Within DFT-PBEsol, lanthanum aluminum sulfide (LaAlS3) [I-4m2, no. 119] (fixed LaAlSe3 cell) is found to have a bulk elastic modulus of 38 GPa.
Al5B2N7 [R3m, no. 160] was studied in PET-OMat-S (machine-learned potential), where its bulk elastic modulus equals 214 GPa.